Relaxed structures from a DFT study of atomic F adsorbed on Rh(111) precovered with 13.9 F per nm²

They can include metastable forms and reference structures, such as a clean host or a free molecule. Learned potentials proposed many of the starting structures, and made any amorphous part.

A slab (F15Rh64), relaxed in rev-vdW-DF2 with the first 32 atoms held:
79
Lattice="10.7803 0 0 -5.3901 9.336 0 0 0 22.5" pbc="T T F"
Rh 0 1.556 6
Rh 2.695 1.556 6
Rh 5.39 1.556 6
Rh 8.085 1.556 6
Rh -1.347 3.89 6
Rh 1.347 3.89 6
Rh 4.043 3.89 6
Rh 6.738 3.89 6
Rh -2.695 6.224 6
Rh 0 6.224 6
Rh 2.695 6.224 6
Rh 5.39 6.224 6
Rh -4.043 8.558 6
Rh -1.348 8.558 6
Rh 1.348 8.558 6
Rh 4.043 8.558 6
Rh 1.347 0.778 8.2
Rh 4.043 0.778 8.2
Rh 6.738 0.778 8.2
Rh 9.433 0.778 8.2
Rh 0 3.112 8.2
Rh 2.695 3.112 8.2
Rh 5.39 3.112 8.2
Rh 8.085 3.112 8.2
Rh -1.347 5.446 8.2
Rh 1.347 5.446 8.2
Rh 4.043 5.446 8.2
Rh 6.738 5.446 8.2
Rh -2.695 7.78 8.2
Rh 0 7.78 8.2
Rh 2.695 7.78 8.2
Rh 5.39 7.78 8.2
Rh 2.669 0.044 10.356
Rh 5.343 0.031 10.403
Rh 8.03 0.033 10.402
Rh 10.724 0.029 10.397
Rh 1.295 2.363 10.398
Rh 3.987 2.367 10.416
Rh 6.688 2.36 10.403
Rh 9.379 2.364 10.399
Rh -0.054 4.7 10.401
Rh 2.644 4.699 10.398
Rh 5.339 4.67 10.356
Rh 8.028 4.7 10.396
Rh -1.404 7.036 10.396
Rh 1.295 7.034 10.4
Rh 3.99 7.037 10.397
Rh 6.689 7.031 10.385
Rh 0.022 1.528 12.543
Rh 6.756 3.891 12.546
Rh 2.731 6.22 12.543
Rh 5.403 6.23 12.491
Rh -4.041 8.545 12.491
Rh -1.339 8.543 12.546
Rh 2.703 1.513 12.571
Rh 5.41 1.545 12.565
Rh 8.115 1.536 12.562
Rh -1.331 3.881 12.555
Rh 1.379 3.873 12.556
Rh 4.085 3.906 12.571
Rh -2.711 6.234 12.553
Rh 0.017 6.216 12.556
Rh 1.38 8.544 12.562
Rh 4.117 8.516 12.592
F 1.879 0.347 14.137
F 4.621 0.431 14.137
F 7.346 0.428 14.144
F 0.583 2.768 14.13
F 3.284 2.773 14.137
F 5.981 2.786 14.137
F 8.67 2.78 14.137
F -0.786 5.123 14.133
F 1.939 5.115 14.13
F 4.683 5.203 14.137
F 7.274 5.177 14.142
F 0.581 7.442 14.137
F -2.193 7.452 14.142
F 10.053 0.39 14.166
F 3.342 7.439 14.166
